## MgBe7C4 (space group P-43m)
r2SCAN+D3(BJ) results
mh* (harmonic average over directions): 0.342 mₑ
Mg₂C–Be₂C mixing energy (Fm3̄m endmembers as reference): 169.8 meV per atom

## tetragonal ZrTi₂Pt₉ (space group P4/mmm, #123), neutral missing platinum atom (V(Pt)) (site 4 of 4), 24-atom simulation cell
r²SCAN results
average outward displacement of the defect's nearest neighbors: -0.040 Å
maximum host-atom displacement Δr_max: 0.084 Å